Calculations on WGeAs [C2/m] with TPSS yield a theoretical band gap of 0.00 eV.